Computed values

r²SCAN with half a core hole predicts that an O atom (neighbours Ga at 2.09 Å (which has 5 O), In at 2.18 Å (5 O), In at 2.18 Å (6 O), Zn at 2.29 Å (4 O), In at 2.29 Å (6 O)) in a-InGaZnO (In:Ga:Zn = 3:1:1) (sample 7, generated by quenching, no defect introduced, smeared by 1 eV, energy axis anchored to the peak position measured for ZnO) (remark: such values missed their lab check; a learned potential made the glass) has an O K-edge absorption threshold (taken at a cross-section of 0.25 Mb) of 531.91 eV, a center of gravity of the O K-edge absorption from 528 to 548 eV of 538.72 eV, an O K-edge XANES peak energy (peak 1 of 4) of 534.8 eV, a photon energy of O K-edge absorption peak 2 of 4 of 537.7 eV, an O K-edge absorption peak energy (3rd of 4 peaks) of 540.2 eV and a location of the 4th of 4 maxima in the O K-edge absorption cross-section of 544.2 eV.

LAK with a full core hole on r²SCAN geometries gives an O atom (of a hydroxyl; neighbours Zn at 1.96 Å (which has 5 O), Ga at 2.10 Å (5 O), Zn at 2.40 Å (5 O); H at 0.973 Å; 0.97 Å from the defect) at interstitial H (charge +1; as a hydroxyl; nearest metals Zn at 2.4 Å, Ga at 2.7 Å, Zn at 2.8 Å, Ga at 2.8 Å and Zn at 2.9 Å) in low-density amorphous InGaZnO4 (5.53 g/cm³) (broadening of 1 eV, energy axis shifted so the ZnO peak matches experiment) (remark: such values missed their lab check; a learned potential made the glass) an O K-edge absorption threshold (taken at a cross-section of 0.25 Mb) of 533.19 eV, a center of gravity of the O K-edge absorption from 528 to 548 eV of 539.25 eV, an O K-edge XANES peak energy (peak 1 of 3) of 535.4 eV, a photon energy of O K-edge absorption peak 2 of 3 of 539.5 eV and an O K-edge absorption peak energy (3rd of 3 peaks) of 542.6 eV.

r²SCAN with a full core hole predicts that an O atom (neighbours Zn at 1.95 Å (which has 4 O), Zn at 1.98 Å (4 O), Zn at 1.98 Å (4 O), Zn at 1.99 Å (4 O)) in amorphous In-Ga-Zn oxide (In:Ga:Zn = 1:1:4) (defect-free, quenched sample 2, rearranged to a lower form, 1 eV broadening, energy scale calibrated to ZnO's measured peak) (remark: such values missed their lab check; a learned potential made the glass) has an O K-edge absorption threshold (taken at a cross-section of 0.25 Mb) of 532.23 eV, a center of gravity of the O K-edge absorption from 528 to 548 eV of 538.65 eV, an O K-edge XANES peak energy (peak 1 of 4) of 535.2 eV, a photon energy of O K-edge absorption peak 2 of 4 of 537.2 eV, an O K-edge absorption peak energy (3rd of 4 peaks) of 542.8 eV and a location of the 4th of 4 maxima in the O K-edge absorption cross-section of 545.1 eV.

LAK with a full core hole on r²SCAN geometries predicts that an O atom (neighbours Ga at 1.92 Å (which has 5 O), In at 2.13 Å (6 O), In at 2.14 Å (6 O), In at 2.38 Å (6 O)) in non-crystalline In-Ga oxide of metal composition In:Ga = 1:2 (sample 3, generated by quenching, no defect introduced, smeared by 1 eV, energy axis anchored to the peak position measured for ZnO) (remark: such values missed their lab check; a learned potential made the glass) has an O K-edge absorption threshold (taken at a cross-section of 0.25 Mb) of 531.89 eV, a center of gravity of the O K-edge absorption from 528 to 548 eV of 538.69 eV, an O K-edge XANES peak energy (peak 1 of 4) of 533.8 eV, a photon energy of O K-edge absorption peak 2 of 4 of 536.2 eV, an O K-edge absorption peak energy (3rd of 4 peaks) of 539.7 eV and a location of the 4th of 4 maxima in the O K-edge absorption cross-section of 544.0 eV.

r²SCAN with half a core hole gives an O atom (neighbours Zn at 1.93 Å (which has 4 O), In at 2.09 Å (5 O), In at 2.09 Å (5 O), In at 2.41 Å (6 O)) in a-InGaZnO (In:Ga:Zn = 2:1:2) (sample 2, generated by quenching, no defect introduced, smeared by 1 eV, energy axis anchored to the peak position measured for ZnO) (remark: such values missed their lab check; a learned potential made the glass) an O K-edge absorption threshold (taken at a cross-section of 0.25 Mb) of 531.25 eV, a center of gravity of the O K-edge absorption from 528 to 548 eV of 538.78 eV, an O K-edge XANES peak energy (peak 1 of 4) of 532.8 eV, a photon energy of O K-edge absorption peak 2 of 4 of 534.8 eV, an O K-edge absorption peak energy (3rd of 4 peaks) of 539.2 eV and a location of the 4th of 4 maxima in the O K-edge absorption cross-section of 542.9 eV.

r²SCAN with half a core hole gives an O atom (neighbours Ga at 1.85 Å (which has 4 O), Zn at 1.93 Å (4 O), Zn at 1.96 Å (4 O); 3.1 Å from the defect) at an O vacancy (charge 0; the missing O was bonded to 4 Zn; nearest metals Zn at 1.6 Å, Zn at 1.7 Å, Zn at 1.9 Å, Zn at 2.4 Å and Zn at 3.1 Å) in non-crystalline Ga-Zn oxide of metal composition Ga:Zn = 1:5 (broadening of 1 eV, energy axis shifted so the ZnO peak matches experiment) (remark: such values missed their lab check; a learned potential made the glass) an O K-edge absorption threshold (taken at a cross-section of 0.25 Mb) of 532.11 eV, a center of gravity of the O K-edge absorption from 528 to 548 eV of 538.84 eV, an O K-edge XANES peak energy (peak 1 of 3) of 534.5 eV, a photon energy of O K-edge absorption peak 2 of 3 of 536.8 eV and an O K-edge absorption peak energy (3rd of 3 peaks) of 545.3 eV.

LAK with a full core hole on r²SCAN geometries gives an O atom (neighbours Ga at 1.84 Å (which has 4 O), Ga at 2.03 Å (5 O), Ga at 2.16 Å (5 O), In at 2.25 Å (6 O)) in a-InGaZnO (In:Ga:Zn = 2:3:1) (sample 1, generated by quenching, no defect introduced, smeared by 1 eV, energy axis anchored to the peak position measured for ZnO) (remark: such values missed their lab check; a learned potential made the glass) an O K-edge absorption threshold (taken at a cross-section of 0.25 Mb) of 532.63 eV, a center of gravity of the O K-edge absorption from 528 to 548 eV of 538.59 eV, an O K-edge XANES peak energy (peak 1 of 3) of 534.9 eV, a photon energy of O K-edge absorption peak 2 of 3 of 537.4 eV and an O K-edge absorption peak energy (3rd of 3 peaks) of 541.8 eV.

LAK with a full core hole on r²SCAN geometries gives an O atom (neighbours Ga at 1.87 Å (which has 4 O), Ga at 1.97 Å (4 O), In at 2.27 Å (5 O), In at 2.47 Å (6 O); 1.48 Å from the defect) at an O vacancy (charge +2; the missing O was bonded to 3 Ga; nearest metals Ga at 1.6 Å, Ga at 2.0 Å, Ga at 2.1 Å, In at 2.9 Å and Ga at 3.6 Å) in non-crystalline In-Ga oxide of metal composition In:Ga = 1:5 (broadening of 1 eV, energy axis shifted so the ZnO peak matches experiment) (remark: such values missed their lab check; a learned potential made the glass) an O K-edge absorption threshold (taken at a cross-section of 0.25 Mb) of 532.47 eV, a center of gravity of the O K-edge absorption from 528 to 548 eV of 538.39 eV, an O K-edge XANES peak energy (peak 1 of 3) of 534.0 eV, a photon energy of O K-edge absorption peak 2 of 3 of 537.0 eV and an O K-edge absorption peak energy (3rd of 3 peaks) of 541.8 eV.

LAK with a full core hole on r²SCAN geometries gives an O atom (of a hydroxyl; neighbours Ga at 1.88 Å (which has 4 O), Zn at 1.98 Å (4 O), Zn at 2.24 Å (5 O); H at 1.003 Å; 1.0 Å from the defect) at interstitial H (charge +1; as a hydroxyl; nearest metals Ga at 2.4 Å, Zn at 2.5 Å, Zn at 2.5 Å, Zn at 2.6 Å and Zn at 2.8 Å) in non-crystalline Ga-Zn oxide of metal composition Ga:Zn = 1:2 (broadening of 1 eV, energy axis shifted so the ZnO peak matches experiment) (remark: such values missed their lab check; a learned potential made the glass; includes a lasting rearrangement of the glass) an O K-edge absorption threshold (taken at a cross-section of 0.25 Mb) of 534.32 eV, a center of gravity of the O K-edge absorption from 528 to 548 eV of 539.63 eV, an O K-edge XANES peak energy (peak 1 of 2) of 536.8 eV and a photon energy of O K-edge absorption peak 2 of 2 of 539.6 eV.

r²SCAN with half a core hole predicts that an O atom (neighbours Zn at 1.94 Å (which has 5 O), Zn at 1.94 Å (4 O), In at 2.15 Å (6 O), In at 2.28 Å (5 O)) in a-InGaZnO (In:Ga:Zn = 2:1:3) (sample 4, generated by quenching, no defect introduced, smeared by 1 eV, energy axis anchored to the peak position measured for ZnO) (remark: such values missed their lab check; a learned potential made the glass) has an O K-edge absorption threshold (taken at a cross-section of 0.25 Mb) of 531.67 eV, a center of gravity of the O K-edge absorption from 528 to 548 eV of 538.82 eV, an O K-edge XANES peak energy (peak 1 of 2) of 533.1 eV and a photon energy of O K-edge absorption peak 2 of 2 of 537.4 eV.

r²SCAN with a full core hole predicts that a hydroxyl's O at interstitial H (charge +1) in non-crystalline In-Zn oxide of metal composition In:Zn = 2:1 (remark: such values missed their lab check; a learned potential made the glass; some sites aren't minima in HSE06; some sites include a lasting rearrangement of the glass) has a ⟨E_onset⟩ of the O K edge (mean of 10 sites coordinated to 3 In, σ_abs = 0.25 Mb, broadening 1 eV, aligned to exp. ZnO peak) of 533.36 eV, a ⟨E_onset⟩ of O K-edge XAS over the 3 sites bound to 1 In and 1 Zn (σ = 0.25 Mb, 1 eV smearing, energy scale set by the measured ZnO peak) of 532.89 eV, a ⟨E_onset⟩ of O K-edge XAS over the 4 sites bound to 1 In and 2 Zn (σ = 0.25 Mb, 1 eV smearing, energy scale set by the measured ZnO peak) of 533.42 eV, a 32-site mean of the normalised first moment M1/M0 of the O K-edge XAS (528–548 eV integration window, 1 eV broadening, calibrated against the measured ZnO peak) of 539.27 eV, an O K-edge absorption centroid (528–548 eV, 1 eV broadening, calibrated to the measured ZnO peak, minimum over 32 sites) of 538.80 eV and a normalized first moment of the O K-edge XAS over 528–548 eV (1 eV broadening, energy axis aligned to the experimental ZnO peak, highest of 32 sites) of 539.70 eV.

r²SCAN with a full core hole gives an O atom (neighbours Ga at 1.84 Å (which has 4 O), Ga at 1.90 Å (4 O), Ga at 1.90 Å (5 O)) in amorphous Ga-Zn oxide (Ga:Zn = 2:1) (defect-free, quenched sample 7, 1 eV broadening, energy scale calibrated to ZnO's measured peak) (remark: such values missed their lab check; a learned potential made the glass) an O K-edge absorption threshold (taken at a cross-section of 0.25 Mb) of 532.85 eV, a center of gravity of the O K-edge absorption from 528 to 548 eV of 539.16 eV, an O K-edge XANES peak energy (peak 1 of 4) of 534.4 eV, a photon energy of O K-edge absorption peak 2 of 4 of 535.8 eV, an O K-edge absorption peak energy (3rd of 4 peaks) of 541.3 eV and a location of the 4th of 4 maxima in the O K-edge absorption cross-section of 544.3 eV.

LAK with a full core hole on r²SCAN geometries gives an O atom (neighbours Zn at 1.97 Å (which has 4 O), In at 2.20 Å (3 O), In at 2.23 Å (6 O), In at 2.41 Å (6 O); 2.62 Å from the defect) at an O vacancy (charge 0; the missing O was bonded to 1 In and 2 Zn; nearest metals In at 1.3 Å, Zn at 1.7 Å, Zn at 2.7 Å, Zn at 2.8 Å and Zn at 3.2 Å) in a-InGaZnO (In:Ga:Zn = 5:1:6) (broadening of 1 eV, energy axis shifted so the ZnO peak matches experiment) (remark: such values missed their lab check; a learned potential made the glass; includes a lasting rearrangement of the glass) an O K-edge absorption threshold (taken at a cross-section of 0.25 Mb) of 531.62 eV, a center of gravity of the O K-edge absorption from 528 to 548 eV of 537.80 eV, an O K-edge XANES peak energy (peak 1 of 2) of 533.9 eV and a photon energy of O K-edge absorption peak 2 of 2 of 537.2 eV.

LAK with a full core hole on r²SCAN geometries predicts that an O atom (of a hydroxyl; neighbours In at 2.23 Å (which has 5 O), In at 2.31 Å (5 O), In at 2.38 Å (5 O); H at 0.980 Å; 0.98 Å from the defect) at interstitial H (charge +1; as a hydroxyl; nearest metals In at 2.6 Å, In at 2.7 Å, In at 2.8 Å, In at 2.9 Å and In at 2.9 Å) in amorphous In2O3 (1 eV broadening, energy scale calibrated to ZnO's measured peak) (remark: such values missed their lab check; a learned potential made the glass) has an O K-edge absorption threshold (taken at a cross-section of 0.25 Mb) of 533.23 eV, a center of gravity of the O K-edge absorption from 528 to 548 eV of 539.19 eV, an O K-edge XANES peak energy (peak 1 of 2) of 536.7 eV and a photon energy of O K-edge absorption peak 2 of 2 of 539.0 eV.

r²SCAN with a full core hole gives an O atom (neighbours Ga at 1.99 Å (which has 5 O), In at 2.09 Å (4 O), In at 2.15 Å (5 O), In at 2.65 Å (6 O)) in amorphous In-Ga oxide (In:Ga = 2:1) (defect-free, quenched sample 4, rearranged to a lower form, 1 eV broadening, energy scale calibrated to ZnO's measured peak) (remark: such values missed their lab check; a learned potential made the glass) an O K-edge absorption threshold (taken at a cross-section of 0.25 Mb) of 530.79 eV, a center of gravity of the O K-edge absorption from 528 to 548 eV of 538.31 eV, an O K-edge XANES peak energy (peak 1 of 2) of 532.7 eV and a photon energy of O K-edge absorption peak 2 of 2 of 539.8 eV.

LAK with a full core hole on r²SCAN geometries gives an O atom (neighbours Ga at 1.83 Å (which has 4 O), Ga at 1.90 Å (3 O), Zn at 1.99 Å (4 O); 3.01 Å from the defect) at an O vacancy (charge 0; the missing O was bonded to 2 Ga and 1 Zn; nearest metals Ga at 1.6 Å, Ga at 1.8 Å, Zn at 2.5 Å, Ga at 3.0 Å and Ga at 3.3 Å) in non-crystalline Ga-Zn oxide of metal composition Ga:Zn = 5:1 (broadening of 1 eV, energy axis shifted so the ZnO peak matches experiment) (remark: such values missed their lab check; a learned potential made the glass) an O K-edge absorption threshold (taken at a cross-section of 0.25 Mb) of 531.84 eV, a center of gravity of the O K-edge absorption from 528 to 548 eV of 538.84 eV, an O K-edge XANES peak energy (peak 1 of 3) of 534.7 eV, a photon energy of O K-edge absorption peak 2 of 3 of 540.6 eV and an O K-edge absorption peak energy (3rd of 3 peaks) of 544.4 eV.

r²SCAN with half a core hole predicts that an O atom (neighbours Ga at 1.89 Å (which has 5 O), Ga at 2.00 Å (5 O), In at 2.18 Å (7 O), In at 2.29 Å (6 O)) in non-crystalline In-Ga oxide of metal composition In:Ga = 1:1 (sample 8, generated by quenching, no defect introduced, smeared by 1 eV, energy axis anchored to the peak position measured for ZnO) (remark: such values missed their lab check; a learned potential made the glass) has an O K-edge absorption threshold (taken at a cross-section of 0.25 Mb) of 532.29 eV, a center of gravity of the O K-edge absorption from 528 to 548 eV of 539.37 eV, an O K-edge XANES peak energy (peak 1 of 2) of 534.5 eV and a photon energy of O K-edge absorption peak 2 of 2 of 540.8 eV.

r²SCAN with a full core hole predicts that an O atom (neighbours Zn at 1.86 Å (which has 4 O), In at 2.07 Å (5 O), In at 2.09 Å (5 O); 1.98 Å from the defect) at an O vacancy (charge +2; the missing O was bonded to 2 In, 1 Ga and 1 Zn; nearest metals In at 2.5 Å, Zn at 2.5 Å, In at 2.6 Å, Ga at 3.1 Å and Ga at 3.1 Å) in a-InGaZnO (In:Ga:Zn = 3:2:1) (broadening of 1 eV, energy axis shifted so the ZnO peak matches experiment) (remark: such values missed their lab check; a learned potential made the glass) has an O K-edge absorption threshold (taken at a cross-section of 0.25 Mb) of 531.81 eV, a center of gravity of the O K-edge absorption from 528 to 548 eV of 538.33 eV, an O K-edge XANES peak energy (peak 1 of 3) of 534.0 eV, a photon energy of O K-edge absorption peak 2 of 3 of 536.6 eV and an O K-edge absorption peak energy (3rd of 3 peaks) of 543.1 eV.

LAK with a full core hole on r²SCAN geometries predicts that an O atom (neighbours Ga at 1.81 Å (which has 4 O), Zn at 1.89 Å (4 O), In at 2.17 Å (5 O)) in a-InGaZnO (In:Ga:Zn = 1:3:2) (sample 7, generated by quenching, no defect introduced, smeared by 1 eV, energy axis anchored to the peak position measured for ZnO) (remark: such values missed their lab check; a learned potential made the glass) has an O K-edge absorption threshold (taken at a cross-section of 0.25 Mb) of 531.73 eV, a center of gravity of the O K-edge absorption from 528 to 548 eV of 538.38 eV, an O K-edge XANES peak energy (peak 1 of 2) of 537.3 eV and a photon energy of O K-edge absorption peak 2 of 2 of 543.0 eV.

r²SCAN with half a core hole gives an O atom (neighbours Ga at 1.80 Å (which has 4 O), Ga at 1.88 Å (4 O), Zn at 1.95 Å (5 O)) in non-crystalline Ga-Zn oxide of metal composition Ga:Zn = 1:1 (sample 4, generated by quenching, no defect introduced, smeared by 1 eV, energy axis anchored to the peak position measured for ZnO) (remark: such values missed their lab check; a learned potential made the glass) an O K-edge absorption threshold (taken at a cross-section of 0.25 Mb) of 532.89 eV, a center of gravity of the O K-edge absorption from 528 to 548 eV of 539.42 eV, an O K-edge XANES peak energy (peak 1 of 4) of 535.4 eV, a photon energy of O K-edge absorption peak 2 of 4 of 537.2 eV, an O K-edge absorption peak energy (3rd of 4 peaks) of 539.3 eV and a location of the 4th of 4 maxima in the O K-edge absorption cross-section of 542.8 eV.

LAK with a full core hole on r²SCAN geometries predicts that an O atom (neighbours Zn at 1.98 Å (which has 4 O), In at 2.11 Å (6 O), In at 2.18 Å (6 O), In at 2.19 Å (5 O); 2.28 Å from the defect) at an O vacancy (charge +2; the missing O was bonded to 3 In and 1 Zn; nearest metals In at 2.2 Å, In at 2.4 Å, In at 2.4 Å, Zn at 2.9 Å and Ga at 3.5 Å) in a-InGaZnO (In:Ga:Zn = 2:1:1) (broadening of 1 eV, energy axis shifted so the ZnO peak matches experiment) (remark: such values missed their lab check; a learned potential made the glass; includes a lasting rearrangement of the glass) has an O K-edge absorption threshold (taken at a cross-section of 0.25 Mb) of 531.97 eV, a center of gravity of the O K-edge absorption from 528 to 548 eV of 538.30 eV, an O K-edge XANES peak energy (peak 1 of 2) of 533.8 eV and a photon energy of O K-edge absorption peak 2 of 2 of 539.0 eV.

LAK with a full core hole on r²SCAN geometries predicts that an O atom (neighbours Ga at 1.80 Å (which has 4 O), Ga at 1.83 Å (4 O), Zn at 1.94 Å (4 O)) in a-InGaZnO (In:Ga:Zn = 1:2:1) (sample 5, generated by quenching, no defect introduced, smeared by 1 eV, energy axis anchored to the peak position measured for ZnO) (remark: such values missed their lab check; a learned potential made the glass) has an O K-edge absorption threshold (taken at a cross-section of 0.25 Mb) of 532.42 eV, a center of gravity of the O K-edge absorption from 528 to 548 eV of 538.91 eV, an O K-edge XANES peak energy (peak 1 of 2) of 535.7 eV and a photon energy of O K-edge absorption peak 2 of 2 of 541.2 eV.

LAK with a full core hole on r²SCAN geometries gives the O atom (of those within 4 Å) whose 1s level changes most at an O vacancy (charge +2) in amorphous In-Ga oxide (In:Ga = 3:1) (remark: such values missed their lab check; a learned potential made the glass; some sites aren't minima in HSE06; some sites include a lasting rearrangement of the glass) a 35-site average of the O K-shell photoabsorption threshold Eth (0.25 Mb crossing, 1 eV smearing, calibrated to the experimental ZnO peak position) of 531.60 eV, a lowest site-resolved O K-edge NEXAFS onset (35 sites, threshold of 0.25 Mb, spectra broadened by 1 eV and calibrated to the experimental peak of ZnO) of 530.57 eV, an O K-edge XANES onset energy (maximum across 35 sites, 0.25 Mb cross-section criterion, 1 eV broadening, energy scale aligned with the measured ZnO peak) of 532.54 eV, a 1σ spread in the O K-edge onset energy across 35 sites of 0.47 eV, a ⟨E_onset⟩ of O K-edge XAS over the 7 sites bound to 2 In and 1 Ga (σ = 0.25 Mb, 1 eV smearing, energy scale set by the measured ZnO peak) of 531.71 eV and a ⟨E_onset⟩ of O K-edge XAS over the 6 sites bound to 2 In and 2 Ga (σ = 0.25 Mb, 1 eV smearing, energy scale set by the measured ZnO peak) of 532.14 eV.